| Crystal | Symmetry | Theory | Remark | Result |
|---|---|---|---|---|
| CsAlS2 | R-3m | PBEsol | - | volume per atom 23 Å^3/atom |
| Ba2TiBiSe6 | R-3 | r2SCAN-L | doubtful: the average over energy may be far from the value at the Fermi level itself, and can even change the other way | electronic DOS in a window of about ±0.2 eV centered on the Fermi energy 0.653 states/eV per atom |